DFT results

freestanding (011)-oriented Hf0.5Zr0.5O2 thin film 8 cation layers thick, cut from the ferroelectric orthorhombic Pca2_1 phase, c-axis polarization, Hf and Zr occupying alternate planes, 1×2 lateral cell, adsorbed F⁻ on the positive face and F on O sites on the negative face, each at a coverage of 1 per 75 Å² by r2SCAN+rVV10 (remark: not checked against measurements) => eff. coordination no., cation layer 7 from the positive-polarization side 6.4, eff. coordination no., cation layer 8 from the positive-polarization side 5.2
freestanding (011)-oriented ZrO2 thin film 8 cation layers thick, cut from the ferroelectric orthorhombic Pca2_1 phase, polar axis: c, surface substitution: O by NH, 3 per face, cell area: 38 Å² by r2SCAN+rVV10 (remark: not checked against measurements; it may have no barrier to the lower form; only metastable) => eff. coordination no., cation layer 7 from the positive-polarization side 6.3, eff. coordination no., cation layer 8 from the positive-polarization side 5.4